Calculated properties

Task: estimate the r2SCAN on HSE06 geometries result for a nearest-neighbor Cl$_{C}$–Ga$_{Si}$ pair in 4H-SiC (4H polytype, charge -1, spin 1/2, on the hexagonal site of C and the hexagonal site of Si, about C1 symmetry, nucleus: Si with 4 C at 1.88 to 1.89 Å and 1 Si at 2.64 Å, 2.64 Å from the atom with the most spin).
Answer: atomic spin population (Voronoi partitioning) 0.054 electrons

Task: estimate the PBEsol on rescaled r2SCAN geometries result for an unsupported Ø 1.56 nm nanowire with [2$\bar{1}$$\bar{1}$0] axial orientation, made of TaN (space group P$\bar{6}$m2) (modeled as a periodic Ta$_{26}$N$_{26}$ cell of 52 atoms) (remark: this method missed its lab check on elements' work functions).
Answer: WF 4.54 eV

Q: What does HISS give for substitutional F at the O site in amorphous InGaZnO$_4$ (remark: a learned potential made the glass; not checked against measurements)?
A: The σ(ΔE$_{rxn}$) over sites for filling V_O from ½F$_2$ (q = +2 → +1, E$_F$ = E$_C$) is 0.44 eV.

Q: What does HSE06 on r2SCAN geometries give for a Ga atom (bonded to 5 O; 2.76 Å from the defect) (the higher in coupling of 2 such) at interstitial H (charge -1; as a hydroxyl; nearest metals Ga at 2.6 Å, Ga at 2.6 Å, Ga at 2.8 Å, Ga at 2.8 Å and In at 3.0 Å) in indium gallium oxide (amorphous, 1 In per 5 Ga) (remark: such values missed their lab check; a learned potential made the glass; the structure isn't a minimum in HSE06; metals trap two of the electrons, and in HSE06 such forms are almost never as stable as charge +1; includes a lasting rearrangement of the glass)?
A: The ⁷¹Ga QCC (C_Q) is 9.5 MHz.

Q: What does HISS give for Sr$_{Hf}$ in HfO$_2$ (space group Pca2$_1$) (total spin moment of 0 μB in the 0 charge state and 1 μB in the -1 charge state) (remark: a lower electronic state was found; one charge is never the lowest (negative U); from an extrapolated curve; such values missed their lab check)?
A: The reorganization energy in charge state -1, from the optimized geometry of charge state 0 is 4.90 eV and the Huang–Rhys factor on the q = -1 potential energy surface, starting from the q = 0 structure is 190.

Task: estimate the TASK result for extra H atom at an interstitial site near the amorphous Al$_2$O$_3$/amorphous SiO$_2$ interface (z = 3.0 Å into a-Al$_2$O$_3$ (z = 0 at interface 1), nearest bonded atoms 1 O at q = +1 and 2 Al at q = -1) (remark: one site in one model; a metastable level in HSE06; includes a wider rearrangement of the stack; the H stays a proton, with its electrons on the stack's own atoms; the same calculation in HSE06 missed its lab check).
Answer: (0/-1) charge transition level above the VBM of amorphous Al$_2$O$_3$ 2.12 eV

Q: What does rev-vdW-DF2 give for HCO adsorbed on Ru(0001) precovered with 2.0 CH2CHCHCH2 per nm² (1.02 nm² cell) (remark: this method missed its lab check on clean surfaces; an adsorbed state may be short-lived)?
A: The ΔE$_f$ (vs. CH$_4$(g), H$_2$O(g), H$_2$(g)) is 1.08 eV.

Q: What does r2SCAN give for a free-standing 0.46 nm diameter [10-10] nanowire of Al3Ir (space group P63/mmc) (8 atoms per repeat, as Al6Ir2)?
A: The fraction of bulk bonds broken in the ideal cut (bond cutoff 3.06 Å) is 48 % and the fraction of undercoordinated atoms in the ideal bulk-cut structure is 100 %.

Q: What does r2SCAN give for an O vacancy holding one H (charge 0; as H on metal; the missing O was bonded to 3 In; nearest metals In at 2.0 Å, In at 2.1 Å, In at 2.1 Å, Ga at 3.5 Å and In at 3.8 Å) in amorphous multicomponent oxide with In, Ga and Zn cations in a mole ratio of 3:1:1 (remark: not checked against measurements; a learned potential made the glass; it may ionize in a larger cell; this form is never the stable one in HSE06)?
A: The root-mean-square width of the entire electron spin resonance spectrum arising from indium, gallium and hydrogen hyperfine interactions is 467.0 mT, the standard deviation of the complete electron paramagnetic resonance line shape from hyperfine coupling to all indium, gallium and hydrogen nuclei but the single largest contributor is 38.3 mT and the spin-density participation ratio normalised to a cell of about 170 atoms is 0.042.

Q: What does HSE06 ΔSCF give for a Si atom (bonded to 3 O at 1.62 to 1.64 Å and 1 Si at 2.43 Å; 1.4 Å from the defect's centre; 3.6 Å into the amorphous SiO2 from the interface) at an O vacancy (charge 0; 3.4 Å into the amorphous SiO2 from the interface) in a stack of Si(110)–SiO$_2$ interface (remark: atoms' shifts narrowly missed their lab check; one small model of the interface; the frozen core made Si's shifts 12% too large in test molecules; includes this model's interface dipole)?
A: The Si 2p BE shift (zero at the mean line inside defect-free Si) is 3.14 eV.

Q: What does PBEsol at r2SCAN's lattice give for a nearest-neighbor Si$_{Hf}$–V$_{Hf}$ pair in HfZrO$_4$ (space group Pc) (polar orthorhombic phase, Hf and Zr in alternate (001) planes, charge -4, C1 symmetry, local vibrational mode: the 2nd highest of 3, mainly a stretch of O-Si) (remark: its lab check passed, but had no case like this)?
A: The ν$_{harm}$ is 846 1/cm.

Task: estimate the r2SCAN result for S substituting for Cu at the Σ9 (221)[1-10] symmetric tilt grain boundary in fcc Cu (one S atom per 0.39 nm² of boundary, pulled along its normal at 0 K with the lateral lattice held, 80-site bicrystal 5.1 Å across at its narrowest with boundaries 12 Å apart) (remark: not checked against measurements).
Answer: ideal tensile strength change Δσ$_{max}$/σ$_{max}$(clean GB) -22.3 %

Task: estimate the r2SCAN ΔSCF on r2SCAN+rVV10 geometries result for a C atom (in C8H21N2Si; bonded to N and 3 C; C-N 1.48 Å, C-C 1.52 to 1.53 Å) of reacted SiH2(NHtBu)2 (split into C8H21N2Si (on Co and Si) and H (on Co and Si)) on clean CoSi$_2$(111) surface with Si–Co–Si trilayer termination (coverage 0.91 × 10¹⁴ cm⁻²) (remark: not checked against measurements; other products may be lower; the hole is probably overscreened in this small cell; a charge-transfer final state, so the main line may lie higher).
Answer: core-level C 1s binding-energy shift (relative to C bonded to N and 3 C in gaseous SiH2(NHtBu)2, after adding the adsorbate-free surface's work function) 0.00 eV

Task: estimate the PBEsol result for C$_{i}$ in zinc-blende BP (charge-neutral) (remark: from a small supercell, whose images affect the defect strongly; the force constants are rough).
Answer: spring constant for stretching between carbon and the closest boron atom 32.3 eV/Å² and radial force constant k$_r$ between C and each of its 2 nearest P neighbours 20.9 eV/Å²

Q: What does ωB97M-V//r2SCAN+rVV10 give for the reaction OH* + aniline → NHPh* + H2O (surface group's replacement) on hydroxylated hexagonal La$_2$O$_3$(0001) surface with 10.0 OH/nm² (1.20 nm² simulation cell) (remark: not checked against measurements; a higher saddle may lie on the way; the barrier may be largely the molecule's release from another site; the product isn't quite the equation's; the saddle covers only part of the step; the saddle may be that of another motion)?
A: The transition-state energy relative to the separated reactants is 0.15 eV and the E$_a$,rev (from adsorbed products) is 0.12 eV.

Q: What does HSE06 on r2SCAN geometries give for a Ga atom (bonded to 4 O; 3.89 Å from the defect) at an O vacancy holding two H (charge 0; as two H on metals; the missing O was bonded to 1 Ga and 3 Zn; nearest metals Ga at 1.7 Å, Zn at 2.2 Å, Zn at 2.4 Å, Zn at 2.5 Å and Zn at 3.3 Å) in gallium zinc oxide (amorphous, 1 Ga per 2 Zn) (remark: such values missed their lab check; a learned potential made the glass; includes a lasting rearrangement of the glass)?
A: The ⁷¹Ga QCC (C_Q) is 15.2 MHz.

Task: estimate the RPBE//rev-vdW-DF2 result for the reaction AlH3(N(CH3)3)* → AlH3* + N(CH3)3* on Al-terminated D023-ZrAl3(110) (remark: this method puts whole depositions too far uphill).
Answer: ΔE$_{rxn}$ (species adsorbed separately) -0.22 eV

Q: What does RPBE on r2SCAN geometries give for Re solute in RhSi (space group Pnma) (Δμ$_i$ ≤ 0 and vacancy E$_f$ ≥ 0 as the only bounds on the rich limits, no limits from other compounds) (remark: not checked against measurements)?
A: The activation energy for interstitial diffusion at equilibrium under Rh-rich conditions, referenced to the most stable site is 3.53 eV and the activation energy for interstitial diffusion at equilibrium under Si-rich conditions, referenced to the most stable site is 5.11 eV.

Q: What does DD-PBE0 give for interstitial O in amorphous In-Ga oxide (In:Ga = 3:1) (at a site where it rests at charge 0 as a peroxide ion, with O bonded to Ga at 2.04 Å, In at 2.14 Å, and O bonded to In at 2.16 Å, In at 2.32 Å, In at 2.40 Å, Fermi level at the conduction band minimum, against ½O2) (remark: a learned potential made the glass; not checked against measurements, and a related check on crystals missed; one site in one model; includes a lasting rearrangement of the glass)?
A: The ΔE$_f$ (charge -2) is -0.69 eV.

Task: estimate the harmonic transition-state theory on rev-vdW-DF2 result for the H$_2$* + F* → HF* + H* step on the Hf/N-terminated (100) facet of HfN (remark: this method missed its lab check on barriers; freeing the products takes more than this barrier; only an estimate, as no saddle converged; a reactant or product has no intact minimum).
Answer: log10 of the forward rate constant in s⁻¹ at 200 °C, per site at unit coverages -5.2, log10 of the forward rate constant in s⁻¹ at 300 °C, per site at unit coverages -2.3 and log10 of the forward rate constant in s⁻¹ at 400 °C, per site at unit coverages -0.3

Task: estimate the r2SCAN result for a Ga atom (neighbours O at 1.85, 1.85 and 1.85 Å; H at 1.62 Å; nearest metal In at 2.98 Å; 1.62 Å from the defect) at an O vacancy holding one H (charge +1; as H on metal; the missing O was bonded to 2 Ga and 1 Zn; nearest metals Ga at 1.7 Å, Zn at 2.1 Å, Ga at 2.4 Å, Zn at 3.5 Å and Zn at 3.6 Å) in amorphous In-Ga-Zn oxide (In:Ga:Zn = 1:1:2) (remark: not checked against measurements; a learned potential made the glass; without the cell's charged background, about 0.2 eV higher per unit of positive charge; with the core hole its sign may differ).
Answer: initial-state Ga 1s core-level binding energy shift relative to the Ga average in the defect-free film 0.65 eV and change in the atom's initial-state Ga 1s binding energy on introducing the defect 0.61 eV

Q: What does HSE06 give for a nearest-neighbor O$_{As}$–H$_{i}$ pair in GaAs (total magnetization (μB): 1 for q = +1, 0 for q = 0, metastable minimum for q = 0) (remark: one charge is never the lowest (negative U); it has rearranged away from the named sites; one vibration describes it poorly; from an extrapolated curve; such values missed their lab check)?
A: The Huang–Rhys factor on the q = +1 potential energy surface, starting from the q = 0 structure is 69.

Task: estimate the HSE06 on r2SCAN geometries result for an O atom (bonded to 2 In and 2 Zn; 2.75 Å from the defect) at an O vacancy (charge 0; the missing O was bonded to 1 In and 2 Zn; nearest metals Zn at 1.6 Å, Zn at 1.7 Å, In at 1.8 Å, Zn at 2.8 Å and In at 3.0 Å) in amorphous multicomponent oxide with In, Ga and Zn cations in a mole ratio of 1:1:4 (remark: such values missed their lab check; a learned potential made the glass).
Answer: electric quadrupole coupling constant C_Q of the O-17 nucleus 3.06 MHz

Task: estimate the r2SCAN result for Re diffusion via vacancies in Ta$_2$C (space group P$\bar{3}$m1) (occupying the Ta lattice site, associated with a missing Ta atom) (remark: a structure wasn't relaxed in its final electronic state).
Answer: Bader atomic charge of rhenium in the transition-state configuration -0.54 e, local magnetic moment on Re in the transition state 1.17 μB, saddle-point relaxation volume -3.4 Å³, d$_{min}$(Re-Ta) at the TS 2.67 angstrom and d$_{min}$(Re-C) at the TS 2.93 angstrom